Calculated properties

Formula; Symmetry; System; Functional; Remark; Result
orthorhombic WTiMo₂S₈; Imm2; neutral W antisite on the Mo site, 24-atom simulation cell; SOGGA11; -; N(E) within ~0.4 eV of EF 0.280 states/eV per atom
monoclinic CsH₆AsC₂Se₂; C2/c; Si-on-As substitution, 1 in every 4 substituted; evGW0@r2SCAN; -; calculated occupied-unoccupied gap 3.211 eV
orthorhombic NiCu₆Ge; Amm2; -; PBEsol; -; N(E) within ~0.4 eV of EF 0.400 states/eV per atom
tetragonal TiV₂Ir; P4₂/mmc; -; r2SCAN; -; "a 4.810 Å; lattice parameter c 4.870 Å"
LaY2ScP4; P2/m; neutral Sc vacancy, 32-atom cell, from the pure elements; BEEF-vdW; doubtful: it includes the strain energy of another functional's geometry; defect formation enthalpy ΔHf 6.21 eV
GaAl3P2As2; Amm2; neutral As vacancy, 32-atom cell, from the pure elements; LDA; doubtful: it includes the strain energy of another functional's geometry; defect formation enthalpy ΔHf 3.90 eV
orthorhombic V₅Pd; Cmmm; -; PBEsol; -; N(E) within ~0.4 eV of EF 1.033 states/eV per atom
kesterite Cu₂ZnGeTe₄; -; -; vdW-DF3-opt1; -; "calculated maximum gap around the Fermi energy 0.317 eV; calculated occupied-unoccupied gap 0.000 eV"
rhombohedral molybdenum triboride; R3̄m; S-on-B substitution, 1 in every 24 substituted; HSE06; -; N(E) within ~0.4 eV of EF 0.173 states/eV per atom
ZrTiGe2O8; Cmm2; Sb substituting for Ge (site 1 of 2), 1 in 4; PBEsol; -; "calculated maximum gap around the Fermi energy 1.744 eV; calculated occupied-unoccupied gap 0.000 eV"
trigonal InBi₄Se₇; P3̄m1; -; HSE06+D3(BJ); doubtful: the average over energy may be far from the value at the Fermi level itself, and can even change the other way; N(E) within ~0.4 eV of EF 0.229 states/eV per atom
tetragonal ordered Cd₀.₈Hg₀.₂Se; I4̄m2; -; Stillinger-Weber (force field); -; "VRH shear modulus G 28.41 GPa; Hill Young's modulus EH 72.34 GPa; elastic stiffness coefficient c11 93.90 GPa; elastic stiffness coefficient c12 27.61 GPa; elastic stiffness coefficient c13 37.92 GPa; elastic stiffness coefficient c33 83.58 GPa"
AlB2-type ScZn₂ (112̄0) surface; -; 10.7 Å thin film; PBEsol; -; WF 4.27 eV
monoclinic SnZrBr₆; C2/m; 2D sheet, 1-layer-thick film; rVV10; -; calculated band gap 1.94 eV
orthorhombic HfTaW₂Si₂; Fmm2; Ti-on-W substitution, 12.5% Ti substitution; r2SCAN; -; N(E) within ~0.4 eV of EF 0.615 states/eV per atom
rhombohedral Mg₄Rh₂PtAu (101̄0) surface; R3̄m; 6.4 Å thin film; PBEsol; -; WF 4.12 eV